Calculated properties

Q: What does PBEsol+DMFT give for CrGa in I-4m2?
A: The calculated electronic band gap is 0.00 eV.